Calculated properties

silanol-terminated SiO2 (α-cristobalite, (101) face) with 4.9 single ≡Si–OH sites per nm², Sc atom (in C10H10O3Sc; bonded to 6 C, and to 2 O of the surface) of the adsorbed product of the step O-Sc(C5H5)2* + O3 → O-Sc(C5H5)(C5H5O3)* (earlier: ScCp3 binds at O-H and loses Cp as CpH), adsorption density 0.61 nm⁻² by HSE06 ΔSCF on r2SCAN+rVV10 geometries (remark: its lab check passed, but had no case like this; its calibration, in a metal, may not carry over; the product may have lower forms; less sure for a transition metal in a compound) => Sc 2p3/2 BE (vs. E_vac of the adsorbate-free surface, one-point calibration to experiment) 405.85 eV